BeMgSe₂ in I4̄2d, gap: HSE06, wavelength: 589, thickness: 500
functional: r2SCAN with independent particles and HSE06's gap, at long wavelengths
long-wave refractive index by independent particles: 2.23
long-wave birefringence by independent particles: 0.009

Tl₂SeO₄ (thallium(I) selenate) in Pnma, gap: G0W0, wavelength: 589, thickness: 500
functional: r2SCAN+rVV10 with independent particles and G0W0's gap, at long wavelengths
long-wave refractive index by independent particles: 1.94
long-wave birefringence by independent particles: 0.031
lab value: refractive index = 1.949 (orthorhombic, at 589 nm, least principal value)

SnMgRb₂Te₄ in I4̄2m, gap: HSE06, wavelength: 589, thickness: 500
functional: r2SCAN with independent particles and HSE06's gap, at long wavelengths
long-wave refractive index by independent particles: 2.43
long-wave birefringence by independent particles: 0.222

Ta₃HoO₉ in P2₁/m, gap: HSE06, wavelength: 589, thickness: 500
functional: r2SCAN with independent particles and HSE06's gap, at long wavelengths
long-wave refractive index by independent particles: 2.13
long-wave birefringence by independent particles: 0.073

normal spinel magnesium aluminum oxide, gap: HSE06, wavelength: 589, thickness: 500
functional: r2SCAN with independent particles and HSE06's gap, at long wavelengths
long-wave refractive index by independent particles: 1.67
long-wave birefringence by independent particles: 0.000
lab value: refractive index = 1.727 (spinel, mean index)

In4AsP3 in Amm2, gap: HSE06, wavelength: 589, thickness: 500
functional: r2SCAN with independent particles and HSE06's gap, at long wavelengths
long-wave refractive index by independent particles: 3.12
long-wave birefringence by independent particles: 0.005

HgZn3Te4 in Pmn21, gap: HSE06, wavelength: 589, thickness: 500
functional: r2SCAN with independent particles and HSE06's gap, at long wavelengths
long-wave refractive index by independent particles: 2.83
long-wave birefringence by independent particles: 0.035

ilmenite LN, gap: HSE06, wavelength: 589, thickness: 500
functional: r2SCAN with independent particles and HSE06's gap, at long wavelengths
long-wave refractive index by independent particles: 2.06
long-wave birefringence by independent particles: 0.239
lab value: LiNbO3 (R3c): refractive index = 2.25, size of the birefringence = 0.09 (single crystal, at 589 nm)

La₂N₂S in C2/c, gap: HSE06, wavelength: 589, thickness: 500
functional: r2SCAN+rVV10 with independent particles and HSE06's gap, at long wavelengths
long-wave refractive index by independent particles: 2.83
long-wave birefringence by independent particles: 0.144

Cd₁₅Hg₈Mg₈PbSe₃₂ in P4̄, gap: own, wavelength: 589, thickness: 500
functional: r2SCAN with independent particles and HSEsol's gap, at long wavelengths
long-wave refractive index by independent particles: 2.53
long-wave birefringence by independent particles: 0.002

BaSiP2 in C2/c, gap: HSE06, wavelength: 589, thickness: 500
functional: r2SCAN with independent particles and HSE06's gap, at long wavelengths
long-wave refractive index by independent particles: 2.85
long-wave birefringence by independent particles: 0.024

GaZn₂O₂N in P6₃mc, gap: HSE06, wavelength: 589, thickness: 500
functional: r2SCAN with independent particles and HSE06's gap, at long wavelengths
long-wave refractive index by independent particles: 2.05
long-wave birefringence by independent particles: 0.011

zircon-type tantalum borate, gap: G0W0, wavelength: 589, thickness: 500
functional: r2SCAN with independent particles and G0W0's gap, at long wavelengths
long-wave refractive index by independent particles: 2.06
long-wave birefringence by independent particles: 0.064

stannite copper magnesium tin sulfide, gap: HSE06, wavelength: 589, thickness: 500
functional: r2SCAN with independent particles and HSE06's gap, at long wavelengths
long-wave refractive index by independent particles: 2.53
long-wave birefringence by independent particles: 0.107

orthorhombic calcium titanium oxide, gap: G0W0, wavelength: 589, thickness: 500
functional: r2SCAN with independent particles and G0W0's gap, at long wavelengths
long-wave refractive index by independent particles: 2.20
long-wave birefringence by independent particles: 0.004
lab value: refractive index = 2.38 (perovskite, at 589 nm, single value), size of the birefringence = 0.017 (perovskite, at 589 nm)

CuRb₃O₂ in P2₁/c, gap: HSE06, wavelength: 589, thickness: 500
functional: r2SCAN with independent particles and HSE06's gap, at long wavelengths
long-wave refractive index by independent particles: 1.77
long-wave birefringence by independent particles: 0.020